crystal; symmetry; functional; net moment [μB/atom]
KMnOCl2; P4/mmm; r2SCAN+U+rVV10; 0.00